Calculated properties

We ran PBEsol on intermetallic Co2NiAl4 (R-3m) and found that its ΔHf is -0.54 eV/atom. We ran r2SCAN on the magnesium hafnium oxide Mg2HfO4 (C2/m) and found that its ΔHf is -3.33 eV/atom. We ran PBEsol on the potassium gold selenide KAuSe (P4/nmm) and found that its ΔHf is -0.47 eV/atom. We ran rev-vdW-DF2 on the ruthenium bismuth bromide RuBi4Br2 (I4/m) and found that its ΔHf is -0.38 eV/atom. We ran RPA@r2SCAN on ordered Rb0.5K0.5BaP (P-4m2) and found that its ΔHf is -0.80 eV/atom. We ran LDA on the iron platinum oxide FePtO4 (Imm2) (remark: doubtful: it includes the strain energy of another functional's geometry) and found that its ΔHf is -1.30 eV/atom. We ran LDA on RbZnCrF6 (P312) (remark: doubtful: it includes the strain energy of another functional's geometry) and found that its ΔHf is -2.73 eV/atom. We ran SCAN on TaNb2Ni2Al7 (Cm) (remark: doubtful: it includes the strain energy of another functional's geometry) and found that its ΔHf is -0.31 eV/atom.